Computed values

| compound | space group | functional | remark | ω_max(Γ) [cm-1] |
|---|---|---|---|---|
| orthorhombic As4 Ga2 In3 Sb1 | Imm2 | GGA-PBE | without LO-TO splitting | 236 |
| monoclinic S1 Se3 Sn2 | Cm | PET-OMat-S+D3(BJ) (machine-learned potential) | without LO-TO splitting | 286 |
| monoclinic Ga1 In1 S3 | Cc | PET-OMAD-S (machine-learned potential) | without LO-TO splitting | 381 |
| monoclinic I8 Pb3 Sn1 | P2/m | PET-MAD-S 1.6+D3(BJ) (machine-learned potential) | without LO-TO splitting | 126 |
| tetragonal Al1 Mn2 Zn1 | P4/mmm | PET-OMat-S (machine-learned potential) | without LO-TO splitting | 311 |
| rhombohedral Cd4 Hg1 S1 Se4 | R3m | GGA-PBEsol | without LO-TO splitting | 271 |
| rhombohedral Al3 As4 Ga2 Sb1 | R3m | MACE-MPA-0 (machine-learned potential) | without LO-TO splitting | 332 |
| CoCu | P-6m2 | MEAM (force field) | without LO-TO splitting | 230 |